gaseous Ni(dmae)2 (name: bis(2-dimethylaminoethoxo)nickel) was studied in ωB97X-D3(BJ), where its Hirshfeld charge on Ni equals 0.16 e and its Hirshfeld charge on each 2-dimethylaminoethoxo ligand equals -0.08 e. gaseous NiMe2(tmeda) (name: dimethyl(tetramethylethylenediamine)nickel) was studied in ωB97X-D3(BJ), where its Hirshfeld charge on Ni equals 0.01 e, its Hirshfeld charge per methyl ligand equals -0.23 e and its Hirshfeld charge on the tetramethylethylenediamine ligand equals 0.44 e.